Relaxed structures from a DFT study of the reaction C3H8(g) → CH(CH3)2* + H* (dissociative adsorption; CH(CH3)2 goes to the In adatom and H to the N rest atom) at an adatom and the nearest rest atom (bare In and bare N) on clean InN(000-1)-2×2 with In adatoms

They can include metastable forms and reference structures, such as a clean host or a free molecule. Learned potentials proposed many of the starting structures, and made any amorphous part.

A slab (H18In51N51), relaxed in r2SCAN+rVV10 with the first 45 atoms held:
120
Lattice="12.2549 0 0 -6.1275 10.6131 0 0 0 30" pbc="T T F"
H 3.659 0.852 6
H 9.687 2.743 6
H -1.092 3.481 6
H -2.468 4.389 6
H 3.56 6.281 6
H 5.036 7.019 6
H 3.659 7.927 6
H -2.567 9.818 6
H -1.092 10.556 6
N 4.085 0 6.337
N -2.042 3.538 6.337
N 4.085 7.075 6.337
H 10.213 0 6.707
H 1.021 1.769 6.707
H 7.149 1.769 6.707
H 4.085 3.538 6.707
H 1.021 5.307 6.707
H 7.149 5.307 6.707
H -2.043 7.075 6.707
H -5.106 8.844 6.707
H 1.021 8.844 6.707
In 4.085 0 8.457
In 10.213 0 8.457
In 1.021 1.769 8.457
In 7.149 1.769 8.457
In -2.042 3.538 8.457
In 4.085 3.538 8.457
In 1.021 5.307 8.457
In 7.149 5.307 8.457
In -2.043 7.075 8.457
In 4.085 7.075 8.457
In -5.106 8.844 8.457
In 1.021 8.844 8.457
N 2.042 0 9.145
N 8.17 0 9.145
N -1.021 1.769 9.145
N 5.106 1.769 9.145
N 2.042 3.538 9.145
N 8.17 3.538 9.145
N -1.021 5.307 9.145
N 5.106 5.307 9.145
N -4.085 7.075 9.145
N 2.042 7.075 9.145
N -1.021 8.844 9.145
N 5.106 8.844 9.145
In 8.176 0.009 11.298
In 5.104 1.766 11.292
In 11.22 1.771 11.312
In 2.047 3.546 11.297
In 8.179 3.527 11.312
In -1.023 5.302 11.292
In 5.092 5.309 11.312
In -4.079 7.084 11.298
In 2.052 7.063 11.312
In -1.035 8.846 11.312
In 5.104 8.84 11.291
In -4.076 10.602 11.312
N 1.02 1.766 11.945
N 7.148 5.305 11.944
N 1.021 8.842 11.945
N 4.094 0.013 12.029
N 7.132 1.769 12.02
N 4.093 3.524 12.02
N -2.035 3.551 12.03
N 1.005 5.306 12.02
N -2.033 7.062 12.02
N 4.093 7.088 12.029
N 7.133 8.844 12.02
N 4.093 10.599 12.02
In 1.022 1.767 14.082
In 7.148 5.306 14.082
In 1.022 8.844 14.082
In 4.107 0.037 14.194
In 7.106 1.768 14.186
In 4.107 3.499 14.186
In -2.021 3.575 14.195
In 0.979 5.304 14.186
In -2.022 7.038 14.186
In 4.107 7.112 14.195
In 7.105 8.843 14.186
In 4.107 10.576 14.186
N 2.041 0 14.772
N -1.017 1.768 14.771
N 2.041 3.533 14.769
N 8.168 3.54 14.772
N 5.109 5.304 14.773
N 2.039 7.077 14.77
N 8.167 7.072 14.769
N -1.017 8.843 14.771
N 2.042 10.61 14.77
N 5.108 1.768 15.104
N -1.02 5.307 15.104
N 5.106 8.844 15.105
In 1.978 0.108 16.91
In -0.894 1.769 16.909
In 1.981 3.429 16.91
In 8.105 3.645 16.911
In 5.235 5.304 16.91
In 8.108 6.966 16.909
In 1.977 7.182 16.909
In -0.895 8.844 16.909
In 1.979 10.502 16.909
In 5.107 1.77 17.401
In -1.021 5.306 17.399
In 5.106 8.844 17.4
N 1.022 1.77 17.69
N 7.151 5.307 17.692
N 1.021 8.842 17.69
N 10.137 0.132 17.761
N 7.301 1.766 17.763
N 10.137 3.406 17.763
N 4.009 3.67 17.761
N 1.173 5.306 17.764
N 4.01 6.944 17.758
N -2.118 7.206 17.762
N -4.953 8.843 17.76
N -2.118 10.481 17.76
In 9.194 1.768 18.905
In 3.067 5.31 18.907
In -3.063 8.846 18.906

A slab (C3H26In51N51), relaxed in r2SCAN+rVV10 with the first 45 atoms held:
131
Lattice="12.2549 0 0 -6.1275 10.6131 0 0 0 30" pbc="T T F"
H 3.659 0.852 6
H 9.687 2.743 6
H -1.092 3.481 6
H -2.468 4.389 6
H 3.56 6.281 6
H 5.036 7.019 6
H 3.659 7.927 6
H -2.567 9.818 6
H -1.092 10.556 6
N 4.085 0 6.337
N -2.042 3.538 6.337
N 4.085 7.075 6.337
H 10.213 0 6.707
H 1.021 1.769 6.707
H 7.149 1.769 6.707
H 4.085 3.538 6.707
H 1.021 5.307 6.707
H 7.149 5.307 6.707
H -2.043 7.075 6.707
H -5.106 8.844 6.707
H 1.021 8.844 6.707
In 4.085 0 8.457
In 10.213 0 8.457
In 1.021 1.769 8.457
In 7.149 1.769 8.457
In -2.042 3.538 8.457
In 4.085 3.538 8.457
In 1.021 5.307 8.457
In 7.149 5.307 8.457
In -2.043 7.075 8.457
In 4.085 7.075 8.457
In -5.106 8.844 8.457
In 1.021 8.844 8.457
N 2.042 0 9.145
N 8.17 0 9.145
N -1.021 1.769 9.145
N 5.106 1.769 9.145
N 2.042 3.538 9.145
N 8.17 3.538 9.145
N -1.021 5.307 9.145
N 5.106 5.307 9.145
N -4.085 7.075 9.145
N 2.042 7.075 9.145
N -1.021 8.844 9.145
N 5.106 8.844 9.145
In 8.175 0.009 11.298
In 5.104 1.765 11.292
In 11.219 1.771 11.312
In 2.048 3.547 11.298
In 8.179 3.527 11.313
In -1.023 5.302 11.292
In 5.092 5.309 11.313
In -4.08 7.084 11.299
In 2.052 7.065 11.313
In -1.035 8.847 11.313
In 5.104 8.84 11.292
In -4.076 10.602 11.312
N 1.019 1.767 11.943
N 7.148 5.304 11.945
N 1.02 8.842 11.945
N 4.092 0.013 12.028
N 7.133 1.769 12.02
N 4.093 3.524 12.019
N -2.035 3.55 12.03
N 1.005 5.307 12.02
N -2.034 7.061 12.02
N 4.093 7.088 12.029
N 7.133 8.845 12.02
N 4.094 10.599 12.021
In 1.02 1.768 14.079
In 7.148 5.306 14.083
In 1.021 8.844 14.083
In 4.106 0.037 14.193
In 7.106 1.768 14.186
In 4.106 3.5 14.185
In -2.02 3.575 14.195
In 0.978 5.306 14.187
In -2.021 7.038 14.186
In 4.106 7.112 14.195
In 7.105 8.844 14.187
In 4.107 10.575 14.187
N 2.039 0.004 14.769
N -1.017 1.767 14.775
N 2.04 3.533 14.767
N 8.168 3.539 14.772
N 5.109 5.305 14.771
N 2.04 7.078 14.77
N 8.168 7.072 14.768
N -1.018 8.843 14.771
N 2.042 10.61 14.77
N 5.107 1.769 15.101
N -1.021 5.308 15.105
N 5.106 8.844 15.105
In 1.978 0.109 16.906
In -0.892 1.767 16.912
In 1.98 3.427 16.905
In 8.107 3.649 16.91
In 5.231 5.3 16.91
In 8.103 6.967 16.907
In 1.975 7.182 16.909
In -0.896 8.848 16.91
In 1.982 10.5 16.909
In 5.107 1.768 17.392
In -1.02 5.309 17.4
In 5.108 8.84 17.4
N 1.023 1.769 17.706
N 7.148 5.307 17.694
N 1.021 8.843 17.694
N 10.14 0.13 17.766
N 7.301 1.768 17.758
N 10.139 3.406 17.764
N 4.007 3.666 17.765
N 1.173 5.304 17.762
N 4.007 6.94 17.763
N -2.121 7.21 17.764
N -4.954 8.845 17.762
N -2.121 10.484 17.764
In 9.188 1.769 18.905
In 3.059 5.302 18.902
In -3.069 8.848 18.902
H 3.299 1.753 20.061
H 1.185 0.47 20.167
H 1.206 3.07 20.169
C 1.846 0.511 21.037
C 2.716 1.758 20.988
C 1.868 3.019 21.037
H 2.507 3.918 21.052
H -3.66 10.214 21.054
H 3.43 1.751 21.817
H 1.235 0.474 21.943
H 1.26 3.068 21.945

A slab (C3H26In51N51), relaxed in r2SCAN+rVV10 with the first 45 atoms held:
131
Lattice="12.2549 0 0 -6.1275 10.6131 0 0 0 30" pbc="T T F"
H 3.659 0.852 6
H 9.687 2.743 6
H -1.092 3.481 6
H -2.468 4.389 6
H 3.56 6.281 6
H 5.036 7.019 6
H 3.659 7.927 6
H -2.567 9.818 6
H -1.092 10.556 6
N 4.085 0 6.337
N -2.042 3.538 6.337
N 4.085 7.075 6.337
H 10.213 0 6.707
H 1.021 1.769 6.707
H 7.149 1.769 6.707
H 4.085 3.538 6.707
H 1.021 5.307 6.707
H 7.149 5.307 6.707
H -2.043 7.075 6.707
H -5.106 8.844 6.707
H 1.021 8.844 6.707
In 4.085 0 8.457
In 10.213 0 8.457
In 1.021 1.769 8.457
In 7.149 1.769 8.457
In -2.042 3.538 8.457
In 4.085 3.538 8.457
In 1.021 5.307 8.457
In 7.149 5.307 8.457
In -2.043 7.075 8.457
In 4.085 7.075 8.457
In -5.106 8.844 8.457
In 1.021 8.844 8.457
N 2.042 0 9.145
N 8.17 0 9.145
N -1.021 1.769 9.145
N 5.106 1.769 9.145
N 2.042 3.538 9.145
N 8.17 3.538 9.145
N -1.021 5.307 9.145
N 5.106 5.307 9.145
N -4.085 7.075 9.145
N 2.042 7.075 9.145
N -1.021 8.844 9.145
N 5.106 8.844 9.145
In 8.175 0.009 11.298
In 5.104 1.765 11.292
In 11.219 1.771 11.312
In 2.047 3.547 11.298
In 8.179 3.527 11.312
In -1.024 5.302 11.292
In 5.092 5.309 11.312
In -4.08 7.084 11.299
In 2.052 7.064 11.313
In -1.035 8.846 11.312
In 5.104 8.84 11.292
In -4.076 10.602 11.312
N 1.019 1.767 11.943
N 7.148 5.304 11.945
N 1.02 8.842 11.945
N 4.092 0.013 12.028
N 7.133 1.769 12.02
N 4.093 3.524 12.019
N -2.035 3.55 12.03
N 1.005 5.307 12.02
N -2.034 7.061 12.02
N 4.092 7.088 12.029
N 7.132 8.844 12.02
N 4.094 10.599 12.021
In 1.02 1.768 14.079
In 7.148 5.306 14.083
In 1.021 8.844 14.083
In 4.106 0.037 14.193
In 7.106 1.768 14.186
In 4.106 3.5 14.185
In -2.02 3.575 14.196
In 0.977 5.306 14.187
In -2.021 7.038 14.186
In 4.106 7.112 14.195
In 7.105 8.843 14.187
In 4.107 10.575 14.187
N 2.039 0.003 14.769
N -1.017 1.767 14.776
N 2.04 3.533 14.768
N 8.168 3.539 14.773
N 5.109 5.304 14.771
N 2.04 7.077 14.77
N 8.168 7.072 14.768
N -1.018 8.843 14.771
N 2.042 10.61 14.77
N 5.107 1.769 15.101
N -1.022 5.308 15.106
N 5.106 8.844 15.105
In 1.978 0.109 16.906
In -0.893 1.767 16.914
In 1.979 3.427 16.905
In 8.108 3.649 16.911
In 5.231 5.299 16.91
In 8.103 6.967 16.907
In 1.974 7.182 16.909
In -0.896 8.848 16.911
In 1.981 10.5 16.909
In 5.107 1.768 17.392
In -1.02 5.309 17.401
In 5.108 8.84 17.4
N 1.023 1.768 17.707
N 7.148 5.307 17.694
N 1.02 8.844 17.694
N 10.139 0.13 17.766
N 7.3 1.768 17.758
N 10.139 3.406 17.766
N 4.006 3.666 17.765
N 1.173 5.304 17.762
N 4.006 6.939 17.763
N -2.121 7.21 17.765
N -4.955 8.845 17.761
N -2.121 10.483 17.765
In 9.184 1.768 18.905
In 3.058 5.301 18.902
In -3.07 8.848 18.902
H 3.24 1.755 20.029
H 1.141 0.454 20.171
H 1.14 3.058 20.164
C 1.814 0.505 21.032
C 2.672 1.759 20.965
C 1.815 3.014 21.023
H 2.446 3.918 21.024
H -3.684 10.213 21.046
H 3.399 1.761 21.783
H 1.216 0.468 21.947
H 1.222 3.061 21.94

A slab (C3H26In51N51), relaxed in r2SCAN+rVV10 with the first 45 atoms held:
131
Lattice="12.2549 0 0 -6.1275 10.6131 0 0 0 30" pbc="T T F"
H 3.659 0.852 6
H 9.687 2.743 6
H -1.092 3.481 6
H -2.468 4.389 6
H 3.56 6.281 6
H 5.036 7.019 6
H 3.659 7.927 6
H -2.567 9.818 6
H -1.092 10.556 6
N 4.085 0 6.337
N -2.042 3.538 6.337
N 4.085 7.075 6.337
H 10.213 0 6.707
H 1.021 1.769 6.707
H 7.149 1.769 6.707
H 4.085 3.538 6.707
H 1.021 5.307 6.707
H 7.149 5.307 6.707
H -2.043 7.075 6.707
H -5.106 8.844 6.707
H 1.021 8.844 6.707
In 4.085 0 8.457
In 10.213 0 8.457
In 1.021 1.769 8.457
In 7.149 1.769 8.457
In -2.042 3.538 8.457
In 4.085 3.538 8.457
In 1.021 5.307 8.457
In 7.149 5.307 8.457
In -2.043 7.075 8.457
In 4.085 7.075 8.457
In -5.106 8.844 8.457
In 1.021 8.844 8.457
N 2.042 0 9.145
N 8.17 0 9.145
N -1.021 1.769 9.145
N 5.106 1.769 9.145
N 2.042 3.538 9.145
N 8.17 3.538 9.145
N -1.021 5.307 9.145
N 5.106 5.307 9.145
N -4.085 7.075 9.145
N 2.042 7.075 9.145
N -1.021 8.844 9.145
N 5.106 8.844 9.145
In 8.174 0.008 11.298
In 5.104 1.764 11.292
In 11.22 1.771 11.313
In 2.048 3.546 11.299
In 8.178 3.527 11.313
In -1.024 5.303 11.292
In 5.092 5.309 11.312
In -4.08 7.084 11.298
In 2.051 7.065 11.312
In -1.035 8.846 11.313
In 5.104 8.839 11.292
In -4.076 10.602 11.313
N 1.02 1.766 11.945
N 7.147 5.305 11.947
N 1.019 8.842 11.947
N 4.093 0.012 12.029
N 7.132 1.769 12.02
N 4.094 3.524 12.019
N -2.036 3.551 12.027
N 1.005 5.307 12.019
N -2.035 7.062 12.021
N 4.092 7.087 12.03
N 7.132 8.844 12.02
N 4.093 10.598 12.018
In 1.021 1.766 14.083
In 7.148 5.306 14.085
In 1.02 8.844 14.085
In 4.107 0.036 14.195
In 7.106 1.768 14.187
In 4.108 3.499 14.185
In -2.022 3.576 14.192
In 0.976 5.307 14.184
In -2.022 7.037 14.188
In 4.106 7.112 14.196
In 7.105 8.843 14.186
In 4.104 10.573 14.184
N 2.041 0 14.77
N -1.02 1.767 14.762
N 2.042 3.536 14.763
N 8.167 3.54 14.772
N 5.109 5.305 14.774
N 2.039 7.077 14.774
N 8.168 7.072 14.772
N -1.019 8.842 14.775
N 2.04 10.609 14.77
N 5.107 1.769 15.106
N -1.021 5.306 15.105
N 5.106 8.844 15.103
In 1.98 0.105 16.909
In -0.904 1.765 16.899
In 1.98 3.431 16.9
In 8.11 3.647 16.911
In 5.234 5.305 16.913
In 8.104 6.968 16.912
In 1.976 7.184 16.913
In -0.896 8.844 16.914
In 1.983 10.503 16.91
In 5.108 1.767 17.4
In -1.024 5.304 17.4
In 5.104 8.845 17.398
N 1.017 1.771 17.669
N 7.15 5.306 17.695
N 1.021 8.845 17.696
N 10.136 0.132 17.765
N 7.304 1.768 17.766
N 10.138 3.403 17.765
N 4.007 3.667 17.762
N 1.171 5.303 17.765
N 4.007 6.941 17.763
N -2.12 7.207 17.764
N -4.956 8.845 17.767
N -2.12 10.482 17.766
In 9.195 1.77 18.908
In 3.061 5.303 18.907
In -3.065 8.845 18.913
H 0.421 2.537 20
H 0.956 0.144 20.239
H 2.367 1.153 20.553
H 10.908 0.937 20.838
C 1.38 0.878 20.931
C 0.467 2.096 21
C -0.934 1.733 21.474
H 10.65 2.598 21.456
H 0.891 2.85 21.672
H 1.498 0.405 21.911
H 11.318 1.339 22.494
